Q: What does r²SCAN+rVV10//rev-vdW-DF2 give for Ir(MeCp) adsorbed on Ir(211) (remark: the same calculation in rev-vdW-DF2 missed its lab check)?
A: The formation energy E_f with respect to solid iridium and gaseous CH₄ and H₂ is 4.50 eV.

Q: What does HISS give for chlorine substituting for oxygen in amorphous indium gallium zinc oxide (In:Ga:Zn = 1:3:6) (parent site O, CN = 3: Ga 1.82 Å, Zn 1.87 Å, Zn 1.94 Å, Fermi level: CBM, references: ½Cl₂, ½O₂) (remark: a learned potential made the glass; not checked against measurements; one site in one model)?
A: The energy of formation for charge state +1 is 2.68 eV.

Q: What does optB88-vdW//rev-vdW-DF2 give for TiCl adsorbed on Si-terminated C54-TiSi2(111) precovered with 8.8 Si per nm² (1.36 nm² cell) (remark: the same calculation in rev-vdW-DF2 missed its lab check on clean surfaces)?
A: The formation energy E_f with respect to solid titanium and gaseous HCl and H₂ is -2.51 eV and the E_ads − E_ads(clean surface), positive if weaker is -0.05 eV.

Q: What does rev-vdW-DF2 give for SiN(CH₃)₂ adsorbed on the Si-terminated TiSi(210) surface (b < c < a) (remark: this method missed its lab check)?
A: The formation energy w.r.t. CH₄(g) + NH₃(g) + SiH₄(g) + H₂(g) is 0.70 eV.

Task: estimate the HISS result for nitrogen substituting for oxygen in amorphous indium gallium zinc oxide (In:Ga:Zn = 2:1:2) (E_F at CBM, vs. ½N₂ and ½O₂, original O-site coordination: 1 Zn (2.01 Å) + 3 In (2.08, 2.19, 2.24 Å)) (remark: a learned potential made the glass; not checked against measurements, and a related check on crystals missed; a single hole may be bound too weakly; one site in one model).
Answer: energy of formation for charge state 0 4.93 eV

Task: estimate the HSE06 (relaxed in HSE06) result for H_O (one H on an O site) in amorphous In-Ga-Zn oxide with In:Ga:Zn = 1:4:1 (site-averaged, E_F at the CBM, relative to ½O₂ and ½H₂) (remark: a learned potential made the glass; not checked against measurements).
Answer: energy of formation for charge state +1 3.63 eV

Q: What does DFT-HSE06 give for oxygen vacancy (V_O) close to the interface between amorphous Al₂O₃ and amorphous InGaZn₄O₇ (distance to interface 2 = 1.3 Å, in a-Al₂O₃, neighbors 2 × Al, 1 × In, E_F − E_VBM(a-InGaZn₄O₇) = 0, μ from the O₂ molecule) (remark: one site in one model; includes a wider rearrangement of the stack; a lower structure may be missing; not checked against measurements)?
A: The formation energy for a defect charge of +2 is -1.94 eV.

Task: estimate the RPBE//rev-vdW-DF2 result for Ir(CH₃)(CO)₃ on Al/Ir-terminated IrAl(110) (remark: the same calculation in rev-vdW-DF2 missed its lab check; some starts fell apart, so it may be short-lived).
Answer: ΔE_form (ref. Ir(s), CH₄(g), H₂O(g), H₂(g)) 5.55 eV

Q: What does r²SCAN+rVV10//rev-vdW-DF2 give for SiH₂I on Si-terminated MnP-type RhSi(011), axes b < a < c (remark: the same calculation in rev-vdW-DF2 missed its lab check)?
A: The ΔE_form with SiH₄, HI and H₂ gases as the energy reference is -2.48 eV.

Q: What does DD-PBE0 give for the Cl dopant at the O site of amorphous In-Zn-O with cation ratio In:Zn = 1:3 (E_F at CBM, vs. ½Cl₂ and ½O₂, original O-site coordination: 1 Zn (2.02 Å) + 3 In (2.11, 2.11, 2.45 Å)) (remark: a learned potential made the glass; not checked against measurements; one site in one model)?
A: The energy of formation for charge state +1 is 2.11 eV.

Task: estimate the DFT-HSE06 result for oxygen vacancy (V_O) close to the interface between amorphous Al₂O₃ and amorphous InGa₃Zn₂O₈ (z = 4.9 Å into a-InGa₃Zn₂O₈ (z = 0 at interface 1), bonding neighbors: 1 Ga, 1 In, 1 Zn, E_F = 0 at the a-InGa₃Zn₂O₈ VBM, O₂ molecules as chemical potential reference) (remark: one site in one model; a lower structure may be missing; not checked against measurements).
Answer: formation energy for a defect charge of +2 -2.05 eV

Task: estimate the HISS result for one added water molecule (whole or as two hydroxyls) in amorphous In-Zn oxide (In:Zn = 1:1) (at a site beside a void where it rests at charge 0 as two hydroxyls, with O bonded to In at 2.12 Å, Zn at 2.16 Å, Zn at 2.29 Å, and O bonded to Zn at 2.04 Å, In at 2.29 Å, In at 2.33 Å, Fermi level at the conduction band minimum, against water vapour) (remark: a learned potential made the glass; not checked against measurements, and a related check on crystals missed; without dispersion; one site in one model; includes a lasting rearrangement of the glass).
Answer: energy of formation for charge state 0 -0.75 eV